{"formula": "Pt3S8", "sg": "R-3, no. 148", "xc": "vdW-DF2", "calculated VBM–CBM gap [eV]": 0.00}
{"formula": "CaLaPTe", "sg": "R3m, no. 160", "xc": "HSE06", "calculated VBM–CBM gap [eV]": 1.39}
{"formula": "BaGeAs2O8", "sg": "C2/m, no. 12", "case": "biaxially strained by -2% in the (001) plane", "xc": "HSE06", "calculated VBM–CBM gap [eV]": 5.25}
{"formula": "LuScCu2O2Te2", "sg": "P4mm", "case": "on the lattice of LuScCu2O2Se2", "xc": "HSE06", "calculated VBM–CBM gap [eV]": 1.58}
{"formula": "Hg3ZnS3Te", "sg": "Pm, no. 6", "case": "constrained to the Cd3ZnS3Te lattice", "xc": "r²SCAN", "remark": "doubtful: the gap is so narrow that the bands may be crossed or inverted", "calculated VBM–CBM gap [eV]": 0.07}
{"formula": "matlockite-type SrFI", "xc": "HSE06", "calculated VBM–CBM gap [eV]": 5.52}
{"formula": "3C-SiC", "sg": "F-43m, no. 216", "experiment": "band gap = 2.3 eV (β, sphalerite, 298 K)", "xc": "TM", "calculated VBM–CBM gap [eV]": 1.28}
{"formula": "InIBr2", "sg": "Cm, no. 8", "xc": "rVV10", "calculated VBM–CBM gap [eV]": 1.49}
{"formula": "Ta2NbN3", "sg": "Cm, no. 8", "xc": "HSE06", "calculated VBM–CBM gap [eV]": 0.00}
{"formula": "TiCrRu4Ir2", "sg": "Cmmm, no. 65", "xc": "HSE06", "calculated VBM–CBM gap [eV]": 0.00}
{"formula": "CdO", "sg": "Fm-3m", "case": "-1.2% biaxial strain in the (001) plane", "experiment": "unstrained CdO (Fm-3m): optical gap = 2.3 eV", "xc": "HISS", "calculated VBM–CBM gap [eV]": 1.82}
{"formula": "zinc-blende ZnTe", "case": "[001], [110] shear strain component = +1.5%", "experiment": "unstrained ZnTe (zincblende, F-43m): band gap = 2.3 eV", "xc": "DD-RSH-CAM", "calculated VBM–CBM gap [eV]": 2.36}
{"formula": "TiSi4C5", "sg": "I-4, no. 82", "case": "under biaxial strain of +3.6% in the (001) plane, other dimensions fixed", "xc": "r2SCANh", "calculated VBM–CBM gap [eV]": 2.79}
{"formula": "SrRhSi6", "sg": "P4/mmm, no. 123", "case": "constrained to the SrRhAl6 lattice", "xc": "GGA-PBEsol", "calculated VBM–CBM gap [eV]": 0.00}
{"formula": "Rh2GeSb", "sg": "Pmc21, no. 26", "xc": "TPSS", "calculated VBM–CBM gap [eV]": 0.00}
{"formula": "Zr3Sc3Ru2Pd4", "sg": "I4/mmm, no. 139", "xc": "GGA-PBEsol", "calculated VBM–CBM gap [eV]": 0.00}
{"formula": "NaLi2Tl2Br5", "sg": "Cm, no. 8", "xc": "HSE06", "calculated VBM–CBM gap [eV]": 4.00}
{"formula": "Ga2NAs", "sg": "R3m, no. 160", "case": "external pressure of 3 GPa", "xc": "LDA", "calculated VBM–CBM gap [eV]": 0.00}
{"formula": "BaAgO2", "sg": "Cmmm, no. 65", "xc": "HSE06", "calculated VBM–CBM gap [eV]": 0.00}
{"formula": "Ga2Se2S", "sg": "Cm, no. 8", "case": "biaxially strained by -4.5% in the (100) plane", "xc": "PBE0+SOC", "calculated VBM–CBM gap [eV]": 2.39}
{"formula": "TiCoIrAl", "sg": "Pmmm, no. 47", "xc": "GGA-PBEsol", "calculated VBM–CBM gap [eV]": 0.00}
{"formula": "Pb3ZnSTe3", "sg": "R3m, no. 160", "case": "constrained to the Pb3CdSTe3 lattice", "xc": "r2SCAN0", "remark": "doubtful: a control may not isolate what it is meant to, or may not be quite as described", "calculated VBM–CBM gap [eV]": 1.39}
{"formula": "InGa4Sb3P2", "sg": "Imm2, no. 44", "xc": "HSE06", "calculated VBM–CBM gap [eV]": 0.63}
{"formula": "Al6P2AsSb3", "sg": "P3m1, no. 156", "case": "biaxially strained by -3% in the (11-20) plane", "xc": "vdW-DF3-opt2", "calculated VBM–CBM gap [eV]": 0.00}
{"formula": "stannite-type Cu2ZnGeTe4", "xc": "TASK", "remark": "doubtful: the gap is so narrow that the bands may be crossed or inverted", "calculated VBM–CBM gap [eV]": 0.11}
{"formula": "Li2Ni4AsP3", "sg": "Amm2, no. 38", "xc": "SOGGA11", "calculated VBM–CBM gap [eV]": 0.00}
{"formula": "WCrB2", "sg": "Amm2, no. 38", "xc": "HISS", "calculated VBM–CBM gap [eV]": 0.00}
{"formula": "RbKH2I4", "sg": "I222, no. 23", "xc": "optB88-vdW", "calculated VBM–CBM gap [eV]": 3.81}
{"formula": "Ag5Y", "sg": "P4/mmm, no. 123", "xc": "LDA", "calculated VBM–CBM gap [eV]": 0.00}
{"formula": "L10 NiFe", "sg": "P4/mmm, no. 123", "case": "[001], [100] shear strain component = +3.6%", "xc": "MS1", "calculated VBM–CBM gap [eV]": 0.00}
{"formula": "In7P2AsSb4", "sg": "R3m, no. 160", "xc": "GGA-PBEsol", "calculated VBM–CBM gap [eV]": 0.00}
{"formula": "Hf2SnS2Se4", "sg": "P3m1, no. 156", "xc": "HSE06+D3(BJ)", "calculated VBM–CBM gap [eV]": 0.94}